Simulation summary

- Sr3Co2O4Cl2 [I4/mmm], (101) surface, 3.8 Å film: r²SCAN surface energy 0.77 J/m2